Calculated properties

CH4 [C2/c], at 2 GPa by r²SCAN+D3(BJ) -> lowest q = 0 optical phonon frequency ν_opt (minus sign if imaginary) 101.2 cm^-1
InLuS₂ [P6₃/mmc] by r²SCAN -> lowest q = 0 optical phonon frequency ν_opt (minus sign if imaginary) 31.44 cm^-1
NiGeO₃ [R3̄] by HSEsol -> lowest q = 0 optical phonon frequency ν_opt (minus sign if imaginary) 187.2 cm^-1
CdSn₄SeTe₄ [R3m], on the lattice of Sn4GeSeTe4 by r²SCAN -> lowest q = 0 optical phonon frequency ν_opt (minus sign if imaginary) 20.60 cm^-1
α′-InAg₃, +5.4% shear strain between [110] and [001] by LDA -> lowest q = 0 optical phonon frequency ν_opt (minus sign if imaginary) 95.05 cm^-1
C11b Cr2Al [I4/mmm], -2% uniaxial strain along [100] by r²SCAN -> lowest q = 0 optical phonon frequency ν_opt (minus sign if imaginary) 236.4 cm^-1
KNa2ZnH5 [Immm], -0.5% biaxial strain in the (001) plane by r²SCAN -> lowest q = 0 optical phonon frequency ν_opt (minus sign if imaginary) 83.64 cm^-1, one-third of the trace of the high-frequency dielectric tensor 3.820, direction-averaged n(0) 1.954
InKO₂ [P6₃/mmc], +2% biaxial strain in the (11-20) plane, other dimensions held by r²SCAN -> lowest q = 0 optical phonon frequency ν_opt (minus sign if imaginary) 47.85 cm^-1, one-third of the trace of the high-frequency dielectric tensor 3.621, direction-averaged n(0) 1.903
gamma-GaSe [R3m], +1% uniaxial strain along [1-100] by HSE06+D3 -> lowest q = 0 optical phonon frequency ν_opt (minus sign if imaginary) 57.52 cm^-1
AuGaSSe [P63mc] by HSE06+D3(BJ) -> lowest q = 0 optical phonon frequency ν_opt (minus sign if imaginary) 13.36 cm^-1
TlNaS [P3m1] by HSE06 -> lowest q = 0 optical phonon frequency ν_opt (minus sign if imaginary) 94.90 cm^-1
YScPtPd [F-43m] by vdW-DF2 -> lowest q = 0 optical phonon frequency ν_opt (minus sign if imaginary) 59.21 cm^-1
ZnMg3 [P-6m2] by PBEsol -> lowest q = 0 optical phonon frequency ν_opt (minus sign if imaginary) 85.36 cm^-1
Pb₂CdS₃ [Immm] by MACE-MPA-0 (machine-learned potential) -> lowest q = 0 optical phonon frequency ν_opt (minus sign if imaginary) -56.26 cm^-1
Mg3CdO4 [R-3m] by MACE-MPA-0 (machine-learned potential) -> lowest q = 0 optical phonon frequency ν_opt (minus sign if imaginary) 102.7 cm^-1
beta-Be₃N₂, +2.4% biaxial strain in the (0001) plane, other dimensions held by PBEsol -> lowest q = 0 optical phonon frequency ν_opt (minus sign if imaginary) 205.9 cm^-1
2H-TaSe2 [P63/mmc], +1.6% uniaxial strain along [1-100], other dimensions held by rev-vdW-DF2 -> lowest q = 0 optical phonon frequency ν_opt (minus sign if imaginary) 14.33 cm^-1
B₄P₂AsSb [Amm2] by GFN1-xTB (tight binding) -> lowest q = 0 optical phonon frequency ν_opt (minus sign if imaginary) 94.23 cm^-1
Al₂GaInN₄ [R3̄m], at 5 GPa by PBEsol -> lowest q = 0 optical phonon frequency ν_opt (minus sign if imaginary) 110.4 cm^-1, mean phonon thermal conductivity κph at a temperature of 300 K 12.63 W/m-K, κph(300 K) perpendicular to the c axis 14.24 W/m-K, lattice thermal conductivity in the c direction at 300 K 9.407 W/m-K, mean phonon thermal conductivity κph at 300 K, excluding phonon-isotope scattering 12.68 W/m-K
YRbTe₂ [R3̄m] by PBEsol -> lowest q = 0 optical phonon frequency ν_opt (minus sign if imaginary) 66.62 cm^-1, one-third of the trace of the high-frequency dielectric tensor 6.809, direction-averaged n(0) 2.609, birefringence n∥ − n⊥ relative to the optic axis -0.442
AlB2-type HfB₂ [P6/mmm] by PBEsol -> lowest q = 0 optical phonon frequency ν_opt (minus sign if imaginary) 450.2 cm^-1
ZnHg₅Se₂Te₄ [P3m1], on the lattice of Cd5ZnSe2Te4 by PET-OMAD-S (machine-learned potential) -> lowest q = 0 optical phonon frequency ν_opt (minus sign if imaginary) 11.45 cm^-1
In₂BiLaO₆ [Imm2] by r²SCAN -> lowest q = 0 optical phonon frequency ν_opt (minus sign if imaginary) -77.73 cm^-1, one-third of the trace of the high-frequency dielectric tensor 5.123, direction-averaged n(0) 2.263
RhW₃ [Fm3̄m] by r²SCAN -> lowest q = 0 optical phonon frequency ν_opt (minus sign if imaginary) -62.62 cm^-1
hexagonal perovskite Ta₄Ba₅O₁₅, +1% biaxial strain in the (0001) plane by PBEsol -> lowest q = 0 optical phonon frequency ν_opt (minus sign if imaginary) 59.73 cm^-1, one-third of the trace of the high-frequency dielectric tensor 4.836, direction-averaged n(0) 2.199, birefringence n∥ − n⊥ relative to the optic axis -0.124
Ni2AgZn [P4/mmm], at 6 GPa by PET-OMat-S (machine-learned potential) -> lowest q = 0 optical phonon frequency ν_opt (minus sign if imaginary) 141.9 cm^-1
GaAg₂Sr [R3̄m], +1.6% uniaxial strain along [1-100] by r²SCAN -> lowest q = 0 optical phonon frequency ν_opt (minus sign if imaginary) 41.52 cm^-1
P₄S₅ [P2₁] by rVV10 -> lowest q = 0 optical phonon frequency ν_opt (minus sign if imaginary) 32.62 cm^-1
Rb₄OSe [P4/mmm] by r²SCAN -> lowest q = 0 optical phonon frequency ν_opt (minus sign if imaginary) 30.74 cm^-1, one-third of the trace of the high-frequency dielectric tensor 3.225, direction-averaged n(0) 1.796
Ni2ScGe2 [I4/mmm] by AM05 -> lowest q = 0 optical phonon frequency ν_opt (minus sign if imaginary) 95.99 cm^-1
K₅H₄Br [Immm] by PET-MAD-S 1.6+D3(BJ) (machine-learned potential) -> lowest q = 0 optical phonon frequency ν_opt (minus sign if imaginary) 12.38 cm^-1
AlBa₃O₄F [I4/mcm] by PBEsol -> lowest q = 0 optical phonon frequency ν_opt (minus sign if imaginary) 35.74 cm^-1